DFT results

When TaNb6Al [Pm-3] is calculated with r2SCAN, the average Bader charge of Ta is -0.45 e, the average Bader charge of Nb is 0.14 e and the average Bader charge of Al is -0.41 e. We ran r2SCAN on Ti2Sc4Ge3N3 [C2/c] and found that its resistivity–mean free path product along the worst axis is 45.4 ×10⁻¹⁶ Ω m². When Pd2Rh2Sr3As4 [P-3m1] is calculated with r2SCAN, the ε2 at 3 eV excluding the intraband (Drude) term is 7.2 and the ε2 at 5 eV excluding the intraband (Drude) term is 6.2. When Pd3Sr2 [Immm] is calculated with r2SCAN, the interband ε2 averaged over 800–2500 nm is 21. We ran r2SCAN on PtMg11Y [C2/m] and found that its distance between the nearest magnesium and platinum atoms is 2.79 angstrom, its nearest-neighbour spacing d(Mg–Mg) is 2.84 angstrom and its distance between the nearest yttrium and magnesium atoms is 3.48 angstrom. When AmLa6O12 [R-3] is calculated with r2SCAN, the mean Bader atomic volume of lanthanum is 19.0 Å3, the mean Bader atomic volume of americium is 14.3 Å3 and the mean Bader atomic volume of oxygen is 15.5 Å3. We ran r2SCAN on Sn4CoMn [I422] and found that its tin 5p occupation number per atom is 2.6 and its occupied Sn 5p band centre relative to EF is -3.80 eV. When K2Mn3Br8 [C2/m] is calculated with r²SCAN+U+rVV10, the energy separation to the next valence band of the same spin is 0.00 eV. When C4HN5 [P2_1/c] is calculated with r²SCAN+rVV10, the elastic modulus c11 is 24.9 GPa, the elastic modulus c12 is 12.9 GPa, the elastic modulus c13 is 9.8 GPa, the elastic modulus c22 is 16.5 GPa, the elastic modulus c23 is 7.6 GPa and the elastic modulus c33 is 69.5 GPa. We ran r²SCAN+rVV10 on La6Sb3AsS2 [C2/m] and found that its plasma frequency is 3.25 eV, its √⟨v_F²⟩ is 5.86 ×10⁵ m/s, its resistivity–mean free path product (ρλ) is 28.3 ×10⁻¹⁶ Ω m², its smallest intraband plasma frequency is 3.18 eV, its highest plasma frequency ωp in any direction is 3.36 eV and its resistivity–mean free path product along the best axis is 27.7 ×10⁻¹⁶ Ω m². We ran r2SCAN on IrCuBa2O6 [I4/m] and found that its energy separation to the next valence band of the same spin is 0.04 eV. We ran r²SCAN+U on KCrUO6 [P21/c] and found that its total magnetic moment per atom is 0.00 Bohr magnetons per atom. We ran r2SCAN on Au4Mg2LaCa [P4/mmm] and found that its Ca 3d contribution to N(EF) in states per eV per Ca atom is 0.61, its La 5d contribution to N(EF) in states per eV per La atom is 1.30, its La 4f contribution to N(EF) in states per eV per La atom is 0.12 and its Au 5d contribution to N(EF) in states per eV per Au atom is 0.061. We ran r²SCAN+rVV10 on C14H14O4 [P-1] and found that its valence-band separation Ev1 − Ev2 is 0.22 eV. When ordered In0.375Ga0.625 [P4/mmm] is calculated with r2SCAN, the plasma frequency is 10.07 eV, the √⟨v_F²⟩ is 14.8 ×10⁵ m/s, the resistivity–mean free path product (ρλ) is 7.55 ×10⁻¹⁶ Ω m², the smallest intraband plasma frequency is 9.53 eV, the highest plasma frequency ωp in any direction is 10.33 eV and the resistivity–mean free path product along the best axis is 7.14 ×10⁻¹⁶ Ω m². When Sr6N2Te3 [R-3c] is calculated with r²SCAN+rVV10, the energy above the convex hull is 0.0 meV atom⁻¹, the energy of cohesion is 4.14 eV atom⁻¹, the mass per unit volume is 4.87 g/cm³ and the formation enthalpy with spin-orbit coupling is -1.516 eV atom⁻¹.